Computed values

quartz (silicon(IV) oxide) [P3₂21, no. 154], Hᵢ-F_O, charge -1, spin 1/2, about C1 symmetry, nucleus: O with 2 Si at 1.60 to 1.66 Å, 1.66 Å from the atom with the most spin | PBEsol on HSE06 geometries (remark: this charge is never the stable one) | isotropic ¹⁷O HFCC -51.1 MHz | A_dip(¹⁷O) (A∥ = A_iso + 2A_dip) -13.5 MHz | oxygen-17 quadrupole coupling constant (QCC) -4.51 MHz | atomic spin population (Voronoi partitioning) 0.088 electrons
O_i in amorphous InGaZnO₄ with a low mass density of 5.24 g/cm³, at a site where it rests at charge 0 as a peroxide ion, with O bonded to Ga at 1.91 Å, Ga at 1.95 Å, and O bonded to In at 2.17 Å | r2SCAN (remark: a learned potential made the glass; not checked against measurements, and a related check on crystals missed; one site in one model) | charge-state transition level (0/2-) referenced to the VBM 0.62 eV
free-standing ZrO₂ slab (parent phase: antipolar orthorhombic Pbca, orientation: (011), cation layers: 8), indexed on a 10.1 × 5.3 × 5.1 Å cell, with 3 H2O taken up on each face per 74 Å² cell | r2SCAN+rVV10 (remark: not checked against measurements) | energy with respect to the bulk monoclinic (P21/c) phase and isolated H₂O at 0 K 212.7 meV per cation | parent bulk phase energy with the monoclinic (P21/c) bulk set to zero 21.0 meV per cation
gaseous WH2, name: tungsten dihydride | binary-encounter-Bethe (BEB) theory on Hartree-Fock orbitals with an ωB97M-V threshold (remark: not checked against measurements; Hartree-Fock's electronic state may differ from DFT's) | Maxwellian electron-impact ionization rate coefficient at Te = 2 eV 4.4e-16 m³/s | Maxwellian electron-impact ionization rate coefficient at Te = 3 eV 2.9e-15 m³/s | Maxwellian electron-impact ionization rate coefficient at Te = 5 eV 1.6e-14 m³/s | Maxwellian electron-impact ionization rate coefficient at Te = 10 eV 6.5e-14 m³/s